Computed values

- ordered Ba₂AuS₂Br₀.₅Cl₀.₅ in P2/m: AM05 (remark: doubtful: the cells may differ in a second way, such as a distortion that only some of them made, so their differences needn't come from the stated change) theoretical band gap 2.25 eV
- In3Ga2PSb4 in Imm2: r2SCAN theoretical band gap 0.00 eV
- aluminum selenide (Al₂Se₃) in Imm2, (110) slab, 10.9 Å thick film: GW (G₀W₀@r²SCAN) theoretical band gap 3.96 eV; vs observed: bulk Al2Se3 (wurtzite, P63mc): band gap 3.1 eV (298 K)
- HfV6Ge6 in P6/mmm, (10-11) surface, 11.7 Å film: PBEsol theoretical band gap 0.00 eV
- Co₂MgNb, (110)-oriented film, ~11 Å thick, outermost Mg replaced by Ga: HSE06 theoretical band gap 0.00 eV
- scandium tantalate (ScTaO₄) in P2/m, 2D form, layer number N = 1: HISS+SOC theoretical band gap 5.95 eV
- As₂BaHf in R3̄m, (112̄0) slab, 4.0 Å thick film: HISS+SOC theoretical band gap 1.87 eV
- Cu7Al3 in C2/m: HSE06 theoretical band gap 0.00 eV